Simulation summary

compound & symmetry & functional & rigidity modulus [GPa] & E [GPa] \\
\hline
tetragonal NiRuGa2 & P4/mmm & r2SCAN meta-GGA & 90 & 234 \\
Lu6Y6Ni2CuGa3Ge6 & P21/m & GGA-PBEsol & 47 & 119 \\
monoclinic B3ON2F & P21/c & r2SCAN+rVV10 & 33 & 81 \\
Bi2HgO4 & P21/c & r2SCAN+rVV10 & 14 & 36 \\
rhombohedral Na2BiNbO6 & R3 & r2SCAN meta-GGA & 70 & 179 \\
PbSbTeSeI & R-3m & r2SCAN+rVV10 & 15 & 37 \\
orthorhombic Fe3GaB4 & Pmmm & r2SCAN meta-GGA & 109 & 279 \\
tetragonal Cu6Al19S32 & P-42m & r2SCAN meta-GGA & 30 & 77 \\
hexagonal Hf5Sn2B8 & P-6m2 & GGA-PBEsol & 146 & 345 \\
tetragonal AgAu2TaTe4 & P-42c & r2SCAN+rVV10 & 15 & 38 \\
tetragonal Nb4CoGa & P4/mcc & r2SCAN meta-GGA & 97 & 249 \\
tetragonal SrBe2P2 & I4/mmm & r2SCAN+rVV10 & 44 & 111 \\
tetragonal ordered Cs0.5K0.5Al3O2N2 & I-42d & r2SCAN+rVV10 & 64 & 164 \\
tetragonal Ta4RePt2 & P4/nmm & r2SCAN meta-GGA & 107 & 282 \\
LaCo2 & P6/mmm & r2SCAN meta-GGA & 37 & 97 \\
tetragonal CsFeTe2 & I4/mcm & r2SCAN+rVV10 & 12 & 30 \\